{"compound": "film of fcc Cu(111) on cubic Li3Sb(111)", "method": "r²SCAN+rVV10", "shortest distance across [Å]": 2.32, "interface dipole [eV]": 2.34}
{"compound": "film of hexagonal WN(0001) on orthorhombic BaCO3(100)", "method": "r²SCAN+rVV10", "shortest distance across [Å]": 1.98, "interface dipole [eV]": 2.10}
{"compound": "film of fcc Al(100) on h-YInO3(10-10)", "method": "r²SCAN+rVV10", "shortest distance across [Å]": 1.79, "interface dipole [eV]": 1.42}
{"compound": "Pnma IrGe(001) on F-43m BN(100)", "method": "r²SCAN+rVV10", "shortest distance across [Å]": 1.89, "interface dipole [eV]": 0.288}
{"compound": "film of orthorhombic IrSi(101) on cubic InAs(110)", "method": "r²SCAN+rVV10", "shortest distance across [Å]": 2.41, "interface dipole [eV]": 0.899}
{"compound": "film of orthorhombic PbO(100) on trigonal SiO2(10-10)", "method": "r²SCAN+rVV10", "shortest distance across [Å]": 1.63}
{"compound": "film of orthorhombic RuB2(001) on cubic ZrO2(111), lattice match 2", "method": "r²SCAN+rVV10", "shortest distance across [Å]": 2.12, "interface dipole [eV]": -0.552}
{"compound": "P63/mmc Nb2GaC(0001) on Fddd BaAu2P4(001)", "method": "r²SCAN+rVV10", "shortest distance across [Å]": 2.48}
{"compound": "film of hexagonal Zr(10-11) on cubic ScNiSb(100)", "method": "r²SCAN+rVV10", "shortest distance across [Å]": 2.42, "interface dipole [eV]": 0.307}
{"compound": "film of orthorhombic Pd3B(001) on orthorhombic Sr2Ta2O7(010)", "method": "r²SCAN+rVV10", "shortest distance across [Å]": 1.42, "interface dipole [eV]": 1.48}
{"compound": "film of cubic TiN(100) on orthorhombic BaBr2(100)", "method": "r²SCAN+rVV10", "shortest distance across [Å]": 2.93, "interface dipole [eV]": -0.0714}
{"compound": "film of hexagonal PdTe(10-10) on tetragonal BaO2(110)", "method": "r²SCAN+rVV10", "shortest distance across [Å]": 3.27, "interface dipole [eV]": 1.73}